Formula  Space group  System  Functional  Remark  Surface energy [J/m2]
AlInO3  No. 12  (001) facet, film thickness 17.6 Å  PBE+D3(BJ)  doubtful: it includes the strain energy of another functional's geometry  1.68
Cd3Be2S4Te  No. 119  (100) facet, film thickness 5.8 Å  r²SCAN+D3(BJ)  doubtful: it includes the strain energy of another functional's geometry  0.54
TaVC2  No. 123  (110) facet, film thickness 4.4 Å  SevenNet-0 (machine-learned potential)  -  1.17
Hf5CN4  No. 87  (110) facet, film thickness 10.2 Å  r²SCAN  doubtful: it includes the strain energy of another functional's geometry  2.31
InSb  -  (110) facet, film thickness 4.6 Å  RPBE  doubtful: it includes the strain energy of another functional's geometry  0.22
ScLiTe4  No. 14  (001) facet, film thickness 3.5 Å  PBEsol  -  0.40
TaAlO4  No. 60  (010) facet, film thickness 5.6 Å  SevenNet-0+D3(BJ) (machine-learned potential)  -  1.09
Ti2TaMo3  Cmmm  (010) surface, 9.2 Å film  EAM (force field)  -  1.88
L10 FeNi  No. 123  (101) facet, film thickness 12.1 Å  PBE  doubtful: it includes the strain energy of another functional's geometry  2.15
WHfN2  No. 187  (11-20) facet, film thickness 5.9 Å  PET-OMAD-S (machine-learned potential)  -  2.40
wurtzite AlSb  P63mc  (11-20) surface, 8.7 Å film  rSCAN  -  0.57
Ta2TiN3  No. 139  (001) facet, film thickness 6.5 Å  vdW-DF-cx  doubtful: it includes the strain energy of another functional's geometry  1.77
CuAu3  No. 221  (111) facet, film thickness 9.2 Å  PW91  doubtful: it includes the strain energy of another functional's geometry  0.70
Ti2TaAl3  Pmmm  (110) surface, 6.9 Å film  RPBE  doubtful: it includes the strain energy of another functional's geometry  1.74
alpha-Ga2O3  -  (0001) facet, film thickness 9.0 Å  r²SCAN  -  1.27
CaCl2  No. 225  (111) facet, film thickness 11.5 Å  PBE  doubtful: it includes the strain energy of another functional's geometry  0.14